{"formula": "HfZr3CN3", "sg": "P4mm", "case": "(110) surface, 11.4 Å film", "xc": "GGA-PBEsol", "surface energy γ [J/m²]": 1.68}